First-principles data

- F(O) substitutional point defect at the 180° domain wall with (010) wall plane in FE orthorhombic Pca2_1 HfO$_2$, with the tetragonal pattern kept and the polar layers in register, charge +1, defect at (0.25, 0.25, 0.25) of the non-polar parent's cell, 4-fold O site, one defect per 53 Å² of wall: LDA on r2SCAN+rVV10 geometries (remark: not checked against measurements; uncorrected for its images' field, which can attract the wall) defect binding energy at the domain wall, where positive values favor binding 0.504 eV, absolute difference in defect energy between the two domains 0.001 eV
- La_Zr–V_O pair at the 180° domain wall lying in the (010) plane of the polar o-phase (Pca2₁) of ZrO$_2$, with the tetragonal pattern reversed and the polar layers in register, which is locally Pbca, charge +1, defect at (0, 0, 0) and (0.25, -0.25, 0.25) of the non-polar parent's cell, 3-fold O site, one defect per 54 Å² of wall: PBEsol on r2SCAN+rVV10 geometries (remark: not checked against measurements; the defect's form is only metastable; uncorrected for its images' field, which can attract the wall) defect binding energy at the domain wall, where positive values favor binding 0.065 eV, absolute difference in defect energy between the two domains 0.001 eV